1. diamond cubic Si [Fd-3m], Sn on Si's site next to interstitial H, charge -1, C3v symmetry, local vibrational mode: the highest of 2, mainly a stretch of Si-H: RPBE at r2SCAN's lattice (remark: rough, as the stretch pulls hard on its neighbours) harmonic wavenumber for a supercell of 64 lattice sites with single-k-point sampling 1318 cm⁻¹
2. a-SiO<sub>2</sub> (4.1 OH/nm²), band of the bend of OH bonded to Si (mixed with the motion of the slab's own bonds; Si-O stretch of OH bonded to Si; the 2nd highest in wavenumber of 3 such; one mode per cell) at the reacting site before the step O-H* + Si(nPr)(OMe)3 → O-Si(nPr)(OMe)2* + MeOH, cell area 1.5 nm²: rev-vdW-DF2 (remark: such values missed their lab check in r2SCAN+rVV10; one small patch, and a learned potential made the glass; less sure, as it couples to atoms that were held) harmonic wavenumber 851 cm⁻¹
3. 4H-SiC, Si-on-C antisite defect, 4H polytype, charge 0, C3v symmetry, local vibrational mode: the 2nd highest of 2, 2-fold degenerate, in a phonon gap: HSE06 at r2SCAN's lattice (remark: its lab check passed, but had no case like this) harmonic wavenumber 675 cm⁻¹
4. hydroxylated alpha-Al<sub>2</sub>O<sub>3</sub> (0001) carrying 15.3 × 10¹⁴ bridging OH/cm², band of the C-C stretch of CH bonded to two C and Hf (mixed with the bend of CH bonded to two C and Hf; the 4th highest in wavenumber of 4 such; one mode per cell) at the reacting site after the step O-H* + Hf(MeCp)2Me(OMe) → O-Hf(MeCp)2(OMe)* + CH4, cell area 1.4 nm²: PBEsol (remark: such values missed their lab check in r2SCAN+rVV10; the product may have lower forms) harmonic wavenumber 1254 cm⁻¹
5. hydroxylated MgO(111), with 13.1 bridging OH per nm², gain peak (mostly the antisymmetric deformation of CH3 bonded to Si) in the infrared difference spectrum (after less before, reacting groups only, field normal to the surface, 20 cm-1 line width) of the step O-H* + SiMe3(NMe2) → O-SiMe3* + HNMe2, cell area 0.9 nm²: r2SCAN+rVV10 (remark: such values missed their lab check in r2SCAN+rVV10; the product may have lower forms) harmonic wavenumber 1485 cm⁻¹
6. β-phase Si<sub>3</sub>N<sub>4</sub> (0001) surface with areal densities of 6.0 NH<sub>2</sub>/nm² and 6.0 NH/nm², gain peak (mostly the scissor of NH2 bonded to Si) in the infrared difference spectrum (after less before, reacting groups only, field normal to the surface, 20 cm-1 line width) of the step N-H* + MoCl5 → N-MoCl4* + HCl, cell area 1.5 nm²: r2SCAN+rVV10 (remark: such values missed their lab check in r2SCAN+rVV10; the product may have lower forms) harmonic wavenumber 1557 cm⁻¹
7. ferroelectric orthorhombic HfO<sub>2</sub>, H–O complex (H<sub>i</sub>–O<sub>i</sub>), charge +1, at a 3-fold site of O, C1 symmetry, local vibrational mode: the 2nd highest of 4, mainly a stretch of O-O: r2SCAN (remark: its lab check passed, but had no case like this; the structure may be metastable in r2SCAN) harmonic wavenumber 977 cm⁻¹, harmonic frequency ω with the defect oxygen atom labeled as ¹⁸O instead of ¹⁶O 951 cm⁻¹, harmonic wavenumber ν̃ with oxygen-18 substituted for one oxygen-16 atom at a distance of 1.45 Å from the defect's oxygen 948 cm⁻¹
8. hydroxylated monoclinic ZrO2(-111), with 2.3 terminal OH, 2.3 bridging OH and 2.3 H2O per nm², band of the scissor of OH2 bonded to Zr (3 modes per cell), 1.3 nm² cell: rev-vdW-DF2 (remark: such values missed their lab check in r2SCAN+rVV10) intensity-weighted average harmonic wavenumber 1618 cm⁻¹
9. H/Ge(100)-(2×1) at 1 ML coverage (one H on each dimerized Ge), band of the symmetric C-H stretch of CH3 bonded to C (3 modes per cell) at the reacting site after the step Ge-H* + Hf(NEtMe)4 → Ge-Hf(NEtMe)3* + HNEtMe, cell area 1.3 nm²: rev-vdW-DF2 (remark: the product may have lower forms) intensity-weighted average harmonic wavenumber 2941 cm⁻¹